Simulation summary

tungsten disilicide (WSi2) (I4/mmm), scandium diffusion via vacancies, on the W sublattice, in a pair with one W vacancy by r²SCAN → transition-state scandium magnetic moment 0 Bohr magnetons, V_rel (saddle point) 13.5 Å^3, shortest Sc–Si separation in the transition-state geometry 2.48 Å, shortest Sc–W separation in the transition-state geometry 2.99 Å
zirconium (Zr) (P6_3/mmc), substitutional scandium by r²SCAN → μ(Sc) 0 Bohr magnetons, defect relaxation volume 0.0 Å^3, nearest Sc–Zr separation 3.19 Å